1. bare Pd(111), surface Pd atom (bonded to H and 9 Pd, and to Si of the adsorbate; 0.1 Å above the adsorbate-free surface's top heavy atom) beside reacted SiH(NMe2)3 (split into C6H18N3Si (on Pd) and H (on Pd)), coverage 0.95 per nm²: RPBE ΔSCF on r²SCAN+rVV10 geometries (remark: its lab check passed, but had no case like this; other products may be lower) Pd 3d5/2 binding energy (referenced to the Fermi level, calibrated to one measured line) 336.02 eV, Pd 3d5/2 binding energy shift relative to the substrate peak 0.94 eV